{"compound": "bare Rh(111)", "system": "Al atom (bonded to H and 2 C, and to 3 Rh of the surface) of intact adsorbed AlHMe2, coverage 1.01 per nm²", "method": "r2SCAN+rVV10", "remark": "at best metastable, as a reacted form is lower", "r(Al-H) [Å]": 1.58, "r(Al-C) [Å]": 2.29, "shortest adsorbate–surface Al–Rh distance [Å]": 2.45, "longest Al–Rh bond length to the surface [Å]": 2.46, "vertical distance above the highest heavy atom of the adsorbate-free surface [Å]": 2.0}
{"compound": "bare α-Al2O3(0001)", "system": "surface Al atom (bonded to H and 3 O; 0.5 Å above the adsorbate-free surface's top heavy atom) beside reacted Si2H6 (split into H5Si2 (on O) and H (on Al)), coverage 0.73 per nm²", "method": "r2SCAN+rVV10", "remark": "other products may be lower", "r(Al-H) [Å]": 1.62, "length of the shortest aluminum–oxygen bond [Å]": 1.71, "Al-O bond length (max) [Å]": 1.89}